Simulation summary

According to r2SCAN+rVV10, Cs<sub>3</sub>NaPb<sub>8</sub>O<sub>18</sub> (C2/m) has a shear modulus of 27 GPa and a Young's modulus of 71 GPa.
According to r2SCAN meta-GGA, Mn<sub>4</sub>Pd<sub>5</sub>Sn<sub>4</sub> (P-43m) has a density of 8.37 g/cm³, an energy above competing phases of 6 meV/atom, a cohesive energy of 3.99 eV/atom and a states at Fermi level of 0.54 per eV per atom.
According to r2SCAN meta-GGA, La<sub>3</sub>CrN<sub>5</sub> (I4/mcm) has a density of 6.74 g/cm³, an energy above competing phases of -11 meV/atom and a cohesive energy of 5.76 eV/atom.
According to HSE06 hybrid DFT, Ba<sub>2</sub>CuWO<sub>6</sub> (I4/mmm) has a calculated least direct gap of 3.30 eV.
At the r2SCAN meta-GGA level, ThMnCuGe<sub>2</sub> (P4<sub>2</sub>/mmc) shows a formation energy of -0.55 eV per atom.
According to r2SCAN meta-GGA, KCuThSe<sub>3</sub> (P2<sub>1</sub>/m) has a net magnetic moment of 0.00 μB per atom.
According to r2SCAN+U, Ca<sub>2</sub>Mn<sub>2</sub>ScO<sub>7</sub> (P1) has a volume of 10.9 Å³ per atom.
According to HSE06+D3, MgPtO2(OH)2 (Pm) has a formation energy of -1.34 eV per atom.
At the r2SCAN meta-GGA level, TaNF (P-6m2) shows a net magnetic moment of 0.00 μB per atom.
According to r2SCAN meta-GGA, Rb<sub>2</sub>Nb<sub>2</sub>F<sub>11</sub> (I4/mmm) (remark: the magnetic order is undecided) has a net magnetic moment of 0.07 μB per atom.
According to HSE06 hybrid DFT, KCrBr<sub>3</sub> (Pnma) has a formation energy of -1.43 eV per atom.
At the r2SCAN+D3 level, Hg3Te2Cl2 (I213) shows a formation energy of -0.55 eV per atom.
At the r2SCAN meta-GGA level, TaIr<sub>7</sub> (P4/mmm) shows a formation energy of -0.31 eV per atom.
According to r2SCAN meta-GGA, BaCuCrS<sub>3</sub> (Cmcm) has a largest atomic moment of 2.92 μB, a magnetisation of 0.29 T and a lead of parallel spins over the best other order of 2 meV per magnetic atom.
According to r2SCAN+U, iron(IV) fluoride (FeF<sub>4</sub>) (P2<sub>1</sub>2<sub>1</sub>2) has an energy above competing phases of 37 meV/atom.
According to HSE06 hybrid DFT, NaSnVO<sub>4</sub> (Imma) has a calculated least direct gap of 2.80 eV.
At the r2SCAN meta-GGA level, MgZnPo2 (P-4m2) shows a density of 6.16 g/cm³, an energy above competing phases of 19 meV/atom and a cohesive energy of 2.41 eV/atom.
According to r2SCAN meta-GGA, BaGe<sub>5</sub> (Imma) has a net magnetic moment of 0.00 μB per atom.
According to HSEsol, ordered Ge<sub>0.5</sub>Si<sub>0.5</sub>C (I-42d) has a calculated least direct gap of 2.28 eV, a density of 4.75 g/cm³ and an energy above competing phases of 175 meV/atom.
At the r2SCAN meta-GGA level, ScCu<sub>2</sub>C<sub>2</sub> (P-3m1) shows a calculated band gap of 0.00 eV.
At the GGA-PBE level, ZrRu<sub>2</sub>P<sub>2</sub> (I4/mmm) shows a formation energy of -0.86 eV per atom.
According to r2SCAN+rVV10, Na<sub>2</sub>CuPdCl<sub>6</sub> (P2<sub>1</sub>/m) has a largest atomic moment of 0.58 μB, a magnetisation of 0.00 T and a lead of parallel spins over the best other order of -6.3 meV per magnetic atom.
At the a study of an altermagnet's splitting in HSE06 (with r2SCAN's k-mesh correction) level, BaRu2O5F2 (C2) shows a mean altermagnetic splitting in HSE06 of 0.101 eV.
At the r2SCAN meta-GGA level, LSAO (SrLaAlO<sub>4</sub>) (I4mm) shows a Debye mean of the sound speeds of 4.32 km/s, a highest sound speed in any direction of 7.11 km/s, a lowest sound speed in any direction of 3.49 km/s, an acoustic impedance of a polycrystal of 40.9 MRayl and a least lattice thermal conductivity at 300 K by Cahill's model of 1.22 W/(m K).
According to r2SCAN+rVV10, PdBrF (Pmmn) has a formation energy of -0.77 eV per atom.
According to r2SCAN meta-GGA, Lu2AuIn (Fm-3m) has a volume of 23.2 Å³ per atom.
At the r2SCAN+U level, Ba2CrOsO6 (Fm-3m) shows a formation energy of -2.43 eV per atom.
According to r2SCAN+U, Li<sub>3</sub>Fe<sub>2</sub>As<sub>3</sub>O<sub>8</sub> (Pm) has a volume of 11.6 Å³ per atom.
According to r2SCAN meta-GGA, BeThN<sub>2</sub> (R-3m) has a net magnetic moment of 0.00 μB per atom.
According to r2SCAN+rVV10, Ge2As2Te (Cmc21) has a net magnetic moment of 0.00 μB per atom.
According to r2SCAN meta-GGA, Ba<sub>2</sub>ThO<sub>4</sub> (I4/mmm) has a net magnetic moment of 0.00 μB per atom.
At the r2SCAN meta-GGA level, TiRe2O6 (C2/m) shows a formation energy of -2.16 eV per atom.